Calculated properties

compound	space group	functional	remark	effective mass of electrons [mₑ]
Ba2WMoO8	I-4	vdW-DF-cx+U	doubtful	1.93